Simulation summary

When barium lead copper telluride (BaPb3Cu4Te8) (I4mm) is calculated with OFR2 (remark: doubtful: it includes the strain energy of another functional's geometry), the mixing energy relative to BaCuTe2 and PbCuTe2 in the P4/nmm structure is -4.718 meV atom⁻¹.